DFT results

| compound | case | theory | remark | result |
|---|---|---|---|---|
| substitutional carbon (C_O) near the interface in an amorphous Al2O3-on-InGa3Zn2O8 stack, both layers amorphous | distance from interface 1 into the amorphous InGa3Zn2O8: 1.0 Å | HSE | one site in one model; a metastable level; the glass itself may hold the carrier; includes a wider rearrangement of the stack; this method missed its lab check | defect level (+3/+2) above EV of a-InGa3Zn2O8 2.81 eV |
| N substituting for O, with H added, near the a-HfO2/a-InGa3Zn2O8 interface | distance from interface 1 into the amorphous InGa3Zn2O8: 0.6 Å | r²SCAN | one site in one model; the glass itself may hold the carrier; the passivant doesn't stay bonded at the defect; includes a wider rearrangement of the stack; an unsure charge correction; the same calculation in HSE06 missed its lab check | defect level (+6/+5) above EV of a-InGa3Zn2O8 0.99 eV |